Simulation summary

With r²SCAN+rVV10, we obtain for C8H7Cl2NO in P2_1/c a d_NN(H–N) of 1.02 angstrom, a d_NN(C–H) of 1.08 angstrom, a d_NN(C–O) of 1.23 angstrom, a closest C–C contact distance of 1.38 angstrom and a d_NN(C–Cl) of 1.73 angstrom. Calculations on Y8Te4SeS3 in R-3m with r²SCAN+rVV10 yield an average interband ε₂ between 800 and 2500 nm of 25. With DFT-r2SCAN, we obtain for PdFeNb2 in P4/mmm a volume per atom of 15.4 Å3/atom. With r²SCAN+rVV10, we obtain for CdMgPbBr6 in P-31c an E_hull of 38 meV/atom, an E_coh per atom of 2.92 eV per atom, a theoretical density of 5.02 g cm⁻³ and an E_form (SOC) of -1.199 eV per atom.